titanium trialuminide (TiAl$_3$) [I4/mmm, tetragonal], Bi replacing Ti
functional: r2SCAN
Bader charge on Bi: -0.78 e
atomic magnetic moment of bismuth: 0 μB
relaxation volume: 18.4 Å3
closest Bi-Al contact: 2.85 Å